Calculated properties

When a Sb-for-Te substitution (site 4 of 4) in monoclinic MgCd$_4$SeTe$_4$ (Cm, monoclinic) (25% Sb) is calculated with r2SCAN meta-GGA, the lattice constant a is 15.29 Å, the lattice constant b is 4.405 Å, the lattice constant c is 11.31 Å, the mean distance from the doped site to its 4 nearest neighbours is 2.830 Å and the change in volume per atom is -0.480 %.